DFT results

## O8 Ru1 S2 Tl1 (R-3)
r2SCAN results
electrons per atom (filled shells, S 3p): 1.2
band centre from the valence band top (filled shells, S 3p): -8.10 eV
electrons per atom (filled shells, O 2p): 4.8
band centre from the valence band top (filled shells, O 2p): -4.91 eV

## O3 Pu1 Rb2 (C2/m)
r²SCAN+U results
electrons per atom (filled shells, Rb 4p): 5.9
band centre from the valence band top (filled shells, Rb 4p): -11.06 eV
electrons per atom (filled shells, Pu 6d): 1.5
band centre from the valence band top (filled shells, Pu 6d): -3.13 eV
electrons per atom (filled shells, Pu 5f): 4.8
band centre from the valence band top (filled shells, Pu 5f): -1.51 eV

## Hf1 Nd2 S5 (Pnma)
r2SCAN results
electrons per atom (filled shells, Nd 5d): 1.8
electrons per atom (filled shells, Hf 5d): 2.5
electrons per atom (filled shells, S 3p): 4.7
band centre from the valence band top (filled shells, S 3p): -2.52 eV

## Cu2 O5 Y2 (Pnma)
r2SCAN results
electrons per atom (filled shells, Y 4d): 1.2
band centre from the valence band top (filled shells, Y 4d): -3.46 eV
electrons per atom (filled shells, Cu 3d): 9.2
band centre from the valence band top (filled shells, Cu 3d): -2.34 eV
electrons per atom (filled shells, O 2p): 5.0
band centre from the valence band top (filled shells, O 2p): -3.05 eV

## Rh2 Sc4 Y1 (P2₁/m)
r2SCAN results
electrons per atom (filled shells, Y 4d): 2.0
band centre from the Fermi level (filled shells, Y 4d): -1.87 eV
electrons per atom (filled shells, Sc 3d): 1.8
band centre from the Fermi level (filled shells, Sc 3d): -1.73 eV
electrons per atom (filled shells, Rh 4d): 8.4
band centre from the Fermi level (filled shells, Rh 4d): -2.93 eV

## CaAg6Ga2 (P4/mmm)
r2SCAN results
electrons per atom (filled shells, Ag 4d): 9.8
band centre from the Fermi level (filled shells, Ag 4d): -4.93 eV
electrons per atom (filled shells, Ga 4s): 1.4
band centre from the Fermi level (filled shells, Ga 4s): -6.81 eV
electrons per atom (filled shells, Ga 4p): 2.8
band centre from the Fermi level (filled shells, Ga 4p): -2.72 eV

## V2CrGa (Ama2)
r2SCAN results
electrons per atom (filled shells, V 3d): 3.9
band centre from the Fermi level (filled shells, V 3d): -1.65 eV
electrons per atom (filled shells, Cr 3d): 5.1
band centre from the Fermi level (filled shells, Cr 3d): -2.00 eV
electrons per atom (filled shells, Ga 4s): 1.2
band centre from the Fermi level (filled shells, Ga 4s): -7.36 eV

## ZrCuGe2 (P4/nmm)
r2SCAN results
electrons per atom (filled shells, Ge 4p): 2.9
band centre from the Fermi level (filled shells, Ge 4p): -3.08 eV